Computed values

BaPd2In (#59) was studied in LDA, where its bulk elastic modulus equals 55 GPa.

FeCo3Al2 (#164) was studied in r2SCAN, where its bulk elastic modulus equals 192 GPa.

K2Mn2Si3O9 (#7) was studied in r2SCAN, where its bulk elastic modulus equals 59 GPa.

Within r2SCAN, Sr(OH)F (#11) is found to have a bulk elastic modulus of 55 GPa.

LiGaH4 (#63) was studied in r2SCAN, where its bulk elastic modulus equals 14 GPa.

Within r2SCAN, CdP2 (Pna21) is found to have a bulk elastic modulus of 62 GPa.

Within r2SCAN, YTh2Si2 (P4/mbm) is found to have a bulk elastic modulus of 90 GPa.

Within r2SCAN, Mg2Ge3O8 (#186) is found to have a bulk elastic modulus of 163 GPa.